| Crystal | System | Functional | Shortest V–O(carboxyl) bond length [Å] | Longest bond distance between V and a carboxyl O of the ligand [Å] | r(V-oxo) [Å] | d(V–OH) [Å] | r_min(V–O_water) [Å] | Maximum V–O distance to coordinated water [Å] |
|---|---|---|---|---|---|---|---|---|
| [VO(C2O4)(OH)(H2O)2] in aqueous solution | distorted octahedral, singlet, ligand bound by 2 carboxyl O; ligand, in any protonation state: oxalate | B3LYP-D4/C-PCM with no outer waters | 1.924 | 1.973 | 1.568 | 1.774 | 2.056 | 2.318 |